Calculated properties

formula & space group & functional & remark & heat of formation [eV/atom] \\
\hline
Sc4BiSb3Se4 & I4mm & OFR2 & - & -1.15 \\
MgZn4STe4 & I-4 & revTPSS & doubtful: it includes the strain energy of another functional's geometry & -0.51 \\
W2CrSe4Te2 & P3m1 & optB88-vdW & not the ground state; doubtful & -0.36 \\
Sr4AuGa & P4/mmm & MACE-MPA-0 (machine-learned potential) & - & -0.40 \\
CuZnSn2O6 & R3 & GGA-PBEsol & - & -1.34 \\
Co2Cd2Ge & P-3m1 & HSE06 & - & 0.36 \\
GaAlNSb & P3m1 & SevenNet-l3i5 (machine-learned potential) & - & -0.32 \\
BaPdTe & F-43m & HSE06 & - & -1.27 \\